Computed values

According to r2SCAN meta-GGA, an O atom (bonded to 2 Ga and 1 Zn; 2.87 Å from the defect) at an O vacancy holding one H (charge -1; as H on metal; the missing O was bonded to 1 Ga and 2 Zn; nearest metals Zn at 1.3 Å, Zn at 1.6 Å, Ga at 1.7 Å, In at 3.1 Å and Zn at 3.5 Å) in low-density a-InGaZnO4 model with ρ = 5.24 g·cm⁻³ (remark: not checked against measurements; a learned potential made the glass; metals trap two of the electrons, and in HSE06 such forms are almost never as stable as charge +1; without the cell's charged background, about 0.2 eV higher per unit of positive charge; with the core hole its sign may differ) has an initial-state O 1s binding-energy shift (relative to its element's mean in the defect-free film) of -0.14 eV and an initial-state O 1s binding-energy shift (relative to the same atom without the defect) of -0.04 eV.
According to r2SCAN meta-GGA, an O atom (bonded to 2 In and 1 Ga; 3.69 Å from the defect) at interstitial H (charge +1; as a hydroxyl; nearest metals Zn at 2.4 Å, In at 2.5 Å, In at 2.6 Å, In at 2.7 Å and In at 2.7 Å) in In-Ga-Zn oxide (amorphous, 4:1:1 metal atomic ratio) (remark: not checked against measurements; a learned potential made the glass; without the cell's charged background, about 0.2 eV higher per unit of positive charge; with the core hole its sign may differ) has an initial-state O 1s binding-energy shift (relative to its element's mean in the defect-free film) of 0.54 eV and an initial-state O 1s binding-energy shift (relative to the same atom without the defect) of 0.51 eV.
At the r2SCAN meta-GGA level, an O atom (bonded to 2 In and 2 Ga; 3.56 Å from the defect) at an O vacancy holding one H (charge -1; as H on metal; the missing O was bonded to 3 In; nearest metals In at 1.8 Å, In at 1.9 Å, In at 2.1 Å, Ga at 3.5 Å and In at 3.7 Å) in In-Ga-Zn oxide (amorphous, 3:1:1 metal atomic ratio) (remark: not checked against measurements; a learned potential made the glass; it may ionize in a larger cell; metals trap two of the electrons, and in HSE06 such forms are almost never as stable as charge +1; without the cell's charged background, about 0.2 eV higher per unit of positive charge; with the core hole its sign may differ) shows an initial-state O 1s binding-energy shift (relative to its element's mean in the defect-free film) of 0.30 eV and an initial-state O 1s binding-energy shift (relative to the same atom without the defect) of -0.06 eV.
At the r2SCAN meta-GGA level, an O atom (bonded to 1 In and 2 Ga; 3.64 Å from the defect) at an O vacancy holding one H (charge +1; as H on metal; the missing O was bonded to 4 In; nearest metals In at 2.2 Å, In at 2.3 Å, In at 2.4 Å, In at 2.5 Å and In at 3.7 Å) in amorphous In-Ga oxide (In:Ga = 1:1) (remark: not checked against measurements; a learned potential made the glass; without the cell's charged background, about 0.2 eV higher per unit of positive charge; with the core hole its sign may differ) shows an initial-state O 1s binding-energy shift (relative to its element's mean in the defect-free film) of 0.17 eV and an initial-state O 1s binding-energy shift (relative to the same atom without the defect) of 0.12 eV.
At the r2SCAN meta-GGA level, an O atom (bonded to 2 In and 2 Zn; 2.88 Å from the defect) at an O vacancy holding one H (charge +1; as H on metal; the missing O was bonded to 2 In and 2 Zn; nearest metals Zn at 1.8 Å, In at 2.2 Å, In at 2.4 Å, Zn at 2.6 Å and Zn at 3.0 Å) in non-crystalline In-Zn oxide of metal composition In:Zn = 1:3 (remark: not checked against measurements; a learned potential made the glass; without the cell's charged background, about 0.2 eV higher per unit of positive charge; with the core hole its sign may differ) shows an initial-state O 1s binding-energy shift (relative to its element's mean in the defect-free film) of 0.14 eV and an initial-state O 1s binding-energy shift (relative to the same atom without the defect) of 0.05 eV.
According to r2SCAN meta-GGA, an O atom (bonded to 2 In and 2 Zn; 3.16 Å from the defect) at an O vacancy holding one H (charge +1; as H on metal; the missing O was bonded to 1 In and 3 Zn; nearest metals Zn at 1.8 Å, In at 2.1 Å, Zn at 2.4 Å, Zn at 2.4 Å and In at 3.6 Å) in amorphous In-Ga-Zn oxide (In:Ga:Zn = 5:1:6) (remark: not checked against measurements; a learned potential made the glass; without the cell's charged background, about 0.2 eV higher per unit of positive charge; with the core hole its sign may differ) has an initial-state O 1s binding-energy shift (relative to its element's mean in the defect-free film) of -0.24 eV and an initial-state O 1s binding-energy shift (relative to the same atom without the defect) of 0.03 eV.
According to r2SCAN meta-GGA, an O atom (bonded to 3 In and 1 Zn; 3.42 Å from the defect) at an O vacancy holding one H (charge -1; as H on metal; the missing O was bonded to 3 In and 1 Zn; nearest metals In at 1.7 Å, Zn at 2.1 Å, In at 2.5 Å, In at 2.6 Å and In at 3.4 Å) in In-Ga-Zn oxide (amorphous, 5:1:3 metal atomic ratio) (remark: not checked against measurements; a learned potential made the glass; it may ionize in a larger cell; metals trap two of the electrons, and in HSE06 such forms are almost never as stable as charge +1; without the cell's charged background, about 0.2 eV higher per unit of positive charge; with the core hole its sign may differ) has an initial-state O 1s binding-energy shift (relative to its element's mean in the defect-free film) of 0.00 eV and an initial-state O 1s binding-energy shift (relative to the same atom without the defect) of -0.17 eV.
According to r2SCAN meta-GGA, an O atom (bonded to 3 In and 1 Zn; 3.82 Å from the defect) at an O vacancy holding one H (charge +1; as H on metal; the missing O was bonded to 3 In and 1 Zn; nearest metals Zn at 1.8 Å, In at 2.1 Å, In at 2.5 Å, In at 2.6 Å and Zn at 3.6 Å) in In-Ga-Zn oxide (amorphous, 3:1:2 metal atomic ratio) (remark: not checked against measurements; a learned potential made the glass; without the cell's charged background, about 0.2 eV higher per unit of positive charge; with the core hole its sign may differ) has an initial-state O 1s binding-energy shift (relative to its element's mean in the defect-free film) of 0.31 eV and an initial-state O 1s binding-energy shift (relative to the same atom without the defect) of 0.03 eV.
According to r2SCAN meta-GGA, an O atom (bonded to 1 In and 3 Zn; 1.89 Å from the defect) at an O vacancy holding one H (charge -1; as H on metal; the missing O was bonded to 1 In and 2 Zn; nearest metals Zn at 1.8 Å, In at 2.1 Å, Zn at 2.8 Å, Zn at 2.8 Å and Zn at 3.0 Å) in In-Ga-Zn oxide (amorphous, 1:3:6 metal atomic ratio) (remark: not checked against measurements; a learned potential made the glass; it may ionize in a larger cell; metals trap two of the electrons, and in HSE06 such forms are almost never as stable as charge +1; without the cell's charged background, about 0.2 eV higher per unit of positive charge; with the core hole its sign may differ) has an initial-state O 1s binding-energy shift (relative to its element's mean in the defect-free film) of -0.21 eV and an initial-state O 1s binding-energy shift (relative to the same atom without the defect) of -0.51 eV.
At the r2SCAN meta-GGA level, an O atom (bonded to 1 In, 1 Ga and 2 Zn; 2.88 Å from the defect) at an O vacancy holding two H (charge 0; as two H on metals; the missing O was bonded to 4 Zn; nearest metals Zn at 1.9 Å, Zn at 2.0 Å, Zn at 2.1 Å, Zn at 2.1 Å and Zn at 3.7 Å) in In-Ga-Zn oxide (amorphous, 1:1:4 metal atomic ratio) (remark: not checked against measurements; a learned potential made the glass; includes a lasting rearrangement of the glass; with the core hole its sign may differ) shows an initial-state O 1s binding-energy shift (relative to its element's mean in the defect-free film) of 0.29 eV and an initial-state O 1s binding-energy shift (relative to the same atom without the defect) of -0.09 eV.
At the r2SCAN meta-GGA level, an O atom (bonded to 3 Ga; 2.42 Å from the defect) at interstitial H (charge +1; as a hydroxyl; nearest metals Ga at 2.5 Å, Ga at 2.6 Å, Ga at 2.9 Å, Ga at 3.0 Å and Ga at 3.3 Å) in Ga2O3 with an amorphous structure (remark: not checked against measurements; a learned potential made the glass; without the cell's charged background, about 0.2 eV higher per unit of positive charge; with the core hole its sign may differ) shows an initial-state O 1s binding-energy shift (relative to its element's mean in the defect-free film) of 0.97 eV and an initial-state O 1s binding-energy shift (relative to the same atom without the defect) of 0.22 eV.
According to r2SCAN meta-GGA, an O atom (bonded to 1 In and 2 Ga; 2.65 Å from the defect) at an O vacancy holding two H (charge 0; as two H on metals; the missing O was bonded to 1 In and 2 Ga; nearest metals Ga at 1.8 Å, In at 2.1 Å, Ga at 2.5 Å, Zn at 3.3 Å and Ga at 3.4 Å) in In-Ga-Zn oxide (amorphous, 2:3:1 metal atomic ratio) (remark: not checked against measurements; a learned potential made the glass; with the core hole its sign may differ) has an initial-state O 1s binding-energy shift (relative to its element's mean in the defect-free film) of 0.10 eV and an initial-state O 1s binding-energy shift (relative to the same atom without the defect) of -0.04 eV.
According to r2SCAN meta-GGA, an O atom (bonded to 3 In and 1 Zn; 2.83 Å from the defect) at an O vacancy holding one H (charge +1; as H on metal; the missing O was bonded to 4 In; nearest metals In at 2.1 Å, In at 2.2 Å, In at 2.3 Å, In at 2.6 Å and In at 3.5 Å) in In-Ga-Zn oxide (amorphous, 10:1:1 metal atomic ratio) (remark: not checked against measurements; a learned potential made the glass; without the cell's charged background, about 0.2 eV higher per unit of positive charge; with the core hole its sign may differ) has an initial-state O 1s binding-energy shift (relative to its element's mean in the defect-free film) of 0.48 eV and an initial-state O 1s binding-energy shift (relative to the same atom without the defect) of -0.01 eV.
According to r2SCAN meta-GGA, an O atom (bonded to 1 In and 3 Zn; 3.23 Å from the defect) at an O vacancy (charge 0; the missing O was bonded to 1 In and 3 Zn; nearest metals In at 1.3 Å, Zn at 1.7 Å, Zn at 2.4 Å, Zn at 2.6 Å and Zn at 3.5 Å) in non-crystalline In-Zn oxide of metal composition In:Zn = 1:2 (remark: not checked against measurements; a learned potential made the glass; with the core hole its sign may differ) has an initial-state O 1s binding-energy shift (relative to its element's mean in the defect-free film) of -0.01 eV and an initial-state O 1s binding-energy shift (relative to the same atom without the defect) of -0.03 eV.
According to r2SCAN meta-GGA, an O atom (bonded to 3 Ga; 2.90 Å from the defect) at an O vacancy (charge +2; the missing O was bonded to 3 Ga; nearest metals Ga at 2.5 Å, Ga at 2.6 Å, Ga at 2.8 Å, Zn at 3.5 Å and Ga at 3.6 Å) in In-Ga-Zn oxide (amorphous, 1:2:1 metal atomic ratio) (remark: not checked against measurements; a learned potential made the glass; includes a lasting rearrangement of the glass; without the cell's charged background, about 0.2 eV higher per unit of positive charge; with the core hole its sign may differ) has an initial-state O 1s binding-energy shift (relative to its element's mean in the defect-free film) of 0.40 eV and an initial-state O 1s binding-energy shift (relative to the same atom without the defect) of -0.23 eV.
According to r2SCAN meta-GGA, an O atom (bonded to 1 Ga and 3 Zn; 2.44 Å from the defect) at an O vacancy holding one H (charge -1; as H on metal; the missing O was bonded to 2 Ga and 1 Zn; nearest metals Ga at 1.7 Å, Zn at 1.8 Å, Ga at 2.5 Å, Zn at 3.1 Å and Zn at 3.3 Å) in non-crystalline Ga-Zn oxide of metal composition Ga:Zn = 1:5 (remark: not checked against measurements; a learned potential made the glass; metals trap two of the electrons, and in HSE06 such forms are almost never as stable as charge +1; without the cell's charged background, about 0.2 eV higher per unit of positive charge; with the core hole its sign may differ) has an initial-state O 1s binding-energy shift (relative to its element's mean in the defect-free film) of -0.36 eV and an initial-state O 1s binding-energy shift (relative to the same atom without the defect) of -0.60 eV.
According to r2SCAN meta-GGA, an O atom (bonded to 2 Ga and 1 Zn; 3.53 Å from the defect) at an O vacancy (charge +2; the missing O was bonded to 1 In and 2 Ga; nearest metals In at 2.2 Å, Ga at 3.0 Å, Ga at 3.0 Å, Zn at 3.1 Å and Ga at 3.4 Å) in In-Ga-Zn oxide (amorphous, 1:1:2 metal atomic ratio) (remark: not checked against measurements; a learned potential made the glass; without the cell's charged background, about 0.2 eV higher per unit of positive charge; with the core hole its sign may differ) has an initial-state O 1s binding-energy shift (relative to its element's mean in the defect-free film) of 0.14 eV and an initial-state O 1s binding-energy shift (relative to the same atom without the defect) of 0.11 eV.
At the r2SCAN meta-GGA level, an O atom (bonded to 2 In, 1 Ga and 1 Zn; 3.85 Å from the defect) at an O vacancy holding two H (charge 0; as two H on metals; the missing O was bonded to 2 In, 1 Ga and 1 Zn; nearest metals Zn at 1.9 Å, Ga at 2.1 Å, In at 2.5 Å, In at 3.1 Å and In at 3.6 Å) in In-Ga-Zn oxide (amorphous, 3:2:1 metal atomic ratio) (remark: not checked against measurements; a learned potential made the glass; with the core hole its sign may differ) shows an initial-state O 1s binding-energy shift (relative to its element's mean in the defect-free film) of 0.10 eV and an initial-state O 1s binding-energy shift (relative to the same atom without the defect) of 0.04 eV.
At the r2SCAN meta-GGA level, an O atom (bonded to 4 Ga; 2.78 Å from the defect) at an O vacancy holding one H (charge +1; as H on metal; the missing O was bonded to 2 Ga and 1 Zn; nearest metals Ga at 1.9 Å, Ga at 2.0 Å, Ga at 3.2 Å, Ga at 3.3 Å and Zn at 3.5 Å) in amorphous Ga-Zn oxide (Ga:Zn = 5:1) (remark: not checked against measurements; a learned potential made the glass; without the cell's charged background, about 0.2 eV higher per unit of positive charge; with the core hole its sign may differ) shows an initial-state O 1s binding-energy shift (relative to its element's mean in the defect-free film) of 0.33 eV and an initial-state O 1s binding-energy shift (relative to the same atom without the defect) of 0.07 eV.
At the r2SCAN meta-GGA level, an O atom (bonded to 2 In and 2 Ga; to 2 In and 1 Ga without the defect; 3.16 Å from the defect) at an O vacancy holding two H (charge +2; as one H on metal and a hydroxyl; the missing O was bonded to 3 Ga; nearest metals Ga at 1.8 Å, Ga at 2.4 Å, Ga at 2.8 Å, Ga at 2.9 Å and Ga at 3.1 Å) in In-Ga-Zn oxide (amorphous, 1:4:1 metal atomic ratio) (remark: not checked against measurements; a learned potential made the glass; without the cell's charged background, about 0.2 eV higher per unit of positive charge; with the core hole its sign may differ) shows an initial-state O 1s binding-energy shift (relative to its element's mean in the defect-free film) of 0.48 eV and an initial-state O 1s binding-energy shift (relative to the same atom without the defect) of 1.01 eV.
At the r2SCAN meta-GGA level, an O atom (bonded to 2 Ga and 1 Zn; 3.61 Å from the defect) at an O vacancy (charge +2; the missing O was bonded to 1 In, 1 Ga and 1 Zn; nearest metals Zn at 1.7 Å, Ga at 2.0 Å, In at 2.3 Å, Ga at 2.6 Å and Ga at 2.8 Å) in In-Ga-Zn oxide (amorphous, 1:3:2 metal atomic ratio) (remark: not checked against measurements; a learned potential made the glass; without the cell's charged background, about 0.2 eV higher per unit of positive charge; with the core hole its sign may differ) shows an initial-state O 1s binding-energy shift (relative to its element's mean in the defect-free film) of 0.24 eV and an initial-state O 1s binding-energy shift (relative to the same atom without the defect) of 0.15 eV.
According to r2SCAN meta-GGA, an O atom (bonded to 1 Ga and 2 Zn; 2.91 Å from the defect) at an O vacancy (charge 0; the missing O was bonded to 1 Ga and 3 Zn; nearest metals Ga at 1.6 Å, Zn at 1.8 Å, Zn at 2.5 Å, Zn at 2.7 Å and Ga at 3.6 Å) in non-crystalline Ga-Zn oxide of metal composition Ga:Zn = 1:1 (remark: not checked against measurements; a learned potential made the glass; with the core hole its sign may differ) has an initial-state O 1s binding-energy shift (relative to its element's mean in the defect-free film) of -0.55 eV and an initial-state O 1s binding-energy shift (relative to the same atom without the defect) of 0.08 eV.
At the r2SCAN meta-GGA level, an O atom (bonded to 2 In and 1 Ga; 2.78 Å from the defect) at interstitial H (charge +1; as a hydroxyl; nearest metals Ga at 2.3 Å, Zn at 2.5 Å, In at 2.7 Å, Ga at 2.7 Å and Zn at 2.8 Å) in In-Ga-Zn oxide (amorphous, 2:1:1 metal atomic ratio) (remark: not checked against measurements; a learned potential made the glass; without the cell's charged background, about 0.2 eV higher per unit of positive charge; with the core hole its sign may differ) shows an initial-state O 1s binding-energy shift (relative to its element's mean in the defect-free film) of 0.33 eV and an initial-state O 1s binding-energy shift (relative to the same atom without the defect) of 0.08 eV.
According to r2SCAN meta-GGA, an O atom (bonded to 3 Ga; 3.90 Å from the defect) at an O vacancy holding two H (charge +2; as one H on metal and a hydroxyl; the missing O was bonded to 1 Ga and 3 Zn; nearest metals Ga at 1.9 Å, Zn at 1.9 Å, Zn at 2.1 Å, Zn at 2.8 Å and Zn at 3.3 Å) in non-crystalline Ga-Zn oxide of metal composition Ga:Zn = 1:2 (remark: not checked against measurements; a learned potential made the glass; without the cell's charged background, about 0.2 eV higher per unit of positive charge; with the core hole its sign may differ) has an initial-state O 1s binding-energy shift (relative to its element's mean in the defect-free film) of 0.34 eV and an initial-state O 1s binding-energy shift (relative to the same atom without the defect) of -0.09 eV.